When the (11-20) surface of NbCu2 (space group P6/mmm) (6.4 Å film) is calculated with HSE12s+SOC, the calculated bandgap is 0.00 eV.